Calculations on orthorhombic C3Mo2W in Amm2 with r2SCAN meta-GGA yield a calculated energy gap of 0.00 eV. Calculations on hexagonal Ba2CuSn2Zn in P-6m2 with DFT-LDA yield a calculated energy gap of 0.00 eV. With DFT (PBEsol), we obtain for LaHfSbO6 in P312 a calculated energy gap of 3.35 eV. Calculations on tetragonal InNbZr in I4mm with HSE03 yield a calculated energy gap of 0.00 eV. With DFT (PBEsol), we obtain for orthorhombic AlCa2Zn2 in Immm a calculated energy gap of 0.00 eV. Calculations on hexagonal BBaO3PSr2 in P6_3mc with evGW0@r2SCAN yield a calculated energy gap of 3.69 eV. Calculations on tetragonal GeN4Sc2Zn in I-4 with DFT-LDA yield a calculated energy gap of 2.63 eV. Calculations on triclinic CdLiNaS3SeSn in P1 with HSE06 hybrid DFT yield a calculated energy gap of 2.49 eV. With DFT-LDA, we obtain for trigonal Ca3SSe2 in P-3m1 (on the lattice of Sr3SSe2) a calculated energy gap of 2.22 eV. With HSE06 hybrid DFT, we obtain for Ga4NAs2P in I-42m a calculated energy gap of 0.96 eV. Calculations on monoclinic GeSi3WZr3 in Pm with HSE06 hybrid DFT yield a calculated energy gap of 0.00 eV. Calculations on monoclinic Ca4LiPd4Zn in C2/m with HSE06 hybrid DFT yield a calculated energy gap of 0.00 eV. Calculations on rhombohedral CdSeTe4Zn4 in R3m (+1.2% biaxial strain in the (10-10) plane) with HSE06 hybrid DFT yield a calculated energy gap of 1.15 eV. With HSE06 hybrid DFT, we obtain for Mn2Pd3Cu in P4/mmm (remark: doubtful: it relaxed to a cell whose proportions differ from the given one's by over 8%) a calculated energy gap of 0.00 eV. With HSE06 hybrid DFT, we obtain for YHfZn4 in P4/mmm a calculated energy gap of 0.00 eV. With HSEsol, we obtain for TiSiC2 in P-4m2 (-1.5% uniaxial strain along [110]) a calculated energy gap of 1.51 eV. With HSE06 hybrid DFT, we obtain for chalcopyrite ZnGeP2 in I-42d (+1.12% shear strain between [100] and [001]) a calculated energy gap of 1.88 eV. Experimentally, unstrained ZnGeP2 (I-42d) has a band gap of 2.2 eV. Calculations on tetragonal Al2NbRh3 in P4/mmm with DFT-LDA yield a calculated energy gap of 0.00 eV. Calculations on cubic BaKSb in F-43m with TASK yield a calculated energy gap of 2.58 eV. With DFT (PBEsol), we obtain for orthorhombic Mg2NbO3 in Immm (on the lattice of Mg2VO3) a calculated energy gap of 0.00 eV. With AM05, we obtain for tetragonal CdCN2 (cadmium cyanamide) in I-42d (-0.75% biaxial strain in the (100) plane) a calculated energy gap of 2.64 eV. With DFT (PBEsol), we obtain for K2SF4Cl2 in I4/m a calculated energy gap of 2.15 eV. With HSEsol, we obtain for BiSbAs2 in R3m (-0.5% uniaxial strain along [1-100]) a calculated energy gap of 0.00 eV. Calculations on orthorhombic Ta2O5 (tantalum pentoxide) in Cmmm (+1% biaxial strain in the (001) plane) with rMGGAC yield a calculated energy gap of 2.75 eV. Experimentally, unstrained Ta2O5 (phase not stated) has a band gap of 4.0 eV. Calculations on tetragonal HfIn3MgZr in I4/mmm with OFR2 yield a calculated energy gap of 0.00 eV. With DFT (PBEsol), we obtain for TiNbGe2Si2 in C2 a calculated energy gap of 0.00 eV. With DFT (PBEsol), we obtain for ScZrTi2As2 in I4mm a calculated energy gap of 0.00 eV. Calculations on trigonal Cd2Hg4STe5 in P3m1 (+0.5% uniaxial strain along [1-100]) with SOGGA yield a calculated energy gap of 0.00 eV. With HSE12s, we obtain for cubic GaMgPdRh in F-43m a calculated energy gap of 0.00 eV. With HSE12, we obtain for rhombohedral Al3InN5Sc in R3m (-1.2% uniaxial strain along [0001]) a calculated energy gap of 3.26 eV. With HSE06 hybrid DFT, we obtain for trigonal GaO3Si in P-31m a calculated energy gap of 5.45 eV. Calculations on Zn2ZrTiO6 in R3 with WC yield a calculated energy gap of 3.16 eV.